Within DFT-LDA, hexagonal Sc3CoAl3Ge2 in P-62m is found to have a density of states within about 0.2 eV of the Fermi level of 0.319 states/eV per atom.